First-principles data

According to RPBE, a single W adatom on the Cu_0.75Zr_0.25 top layer of Cu(111) (remark: not checked against measurements; the adatom is metastable, as it's lower once it enters or rearranges the surface; the added element's arrangement is assumed) has an E$_{d}$ (hopping, easiest direction) of 0.114 eV and an adatom–surface atom exchange barrier, E$_{ex}$ of 0.476 eV.
According to r2SCAN+rVV10, a single N adatom on bare NiAl(110) (remark: this method missed its lab check on barriers) has an E$_{d}$ (hopping, easiest direction) of 1.502 eV.
At the r2SCAN+rVV10 level, a single adatom of Ga on a one-layer-thick MoS$_{2}$ sheet (remark: this method missed its lab check on barriers; the program warned about an electronic state; may depend on the cell and k-mesh) shows an E$_{d}$ (hopping, easiest direction) of 0.170 eV.
At the rev-vdW-DF2 level, a single Ir adatom on monolayer h-BN (remark: the same calculation in r2SCAN+rVV10 missed its lab check on barriers; functionals disagree on its spin) shows an E$_{d}$ (hopping, easiest direction) of 0.412 eV.
According to r2SCAN+rVV10, a Bi monomer on Zn(0001) (remark: this method missed its lab check on barriers) has an E$_{d}$ (hopping, easiest direction) of 0.105 eV.
At the r2SCAN+rVV10 level, a single Bi atom adsorbed on clean orthorhombic NiSi(010) (Pnma axes, b shortest) (remark: this method missed its lab check on barriers; probably depends on the cell's size; the thin slab distorts; the surface is metastable, as it has a lower form) shows an E$_{d}$ (hopping, easiest direction) of 0.448 eV.
At the r2SCAN+rVV10 level, a single Co adatom on the Al_0.75Ta_0.25 top layer of Al(111) (remark: not checked against measurements; the adatom is metastable, as it's lower once it enters or rearranges the surface; functionals disagree on its spin; the added element's arrangement is assumed) shows an E$_{d}$ (hopping, easiest direction) of 0.273 eV.
At the rev-vdW-DF2 level, a single Bi adatom on monolayer WS2 (remark: the same calculation in r2SCAN+rVV10 missed its lab check on barriers; a closer site of lower spin may have been missed) shows an E$_{d}$ (hopping, easiest direction) of 0.025 eV.